{"compound": "orthorhombic TiMnFe2Ir2Al2", "space_group": "Fmm2", "method": "PBEsol", "net magnetic moment μ [μB/atom]": 0.38}
{"compound": "SrAuO2", "space_group": "C2/m", "system": "-1.5% uniaxial strain along [010], other dimensions held", "method": "mBJ", "calculated lowest direct bandgap [eV]": 2.394}
{"compound": "6H-Ba4Ta2O9", "space_group": "P63/m", "system": "8 GPa", "method": "HSE06", "calculated E_gap [eV]": 5.38}
{"compound": "rhombohedral MgAl10O16", "space_group": "R3m", "system": "+1.6% strain applied along the [1-100] axis", "method": "rigid-ion Morse (force field)", "strain-induced change in total energy [meV atom⁻¹]": 1.970, "applied uniaxial stress (σ > 0 for tension) [GPa]": 4.382}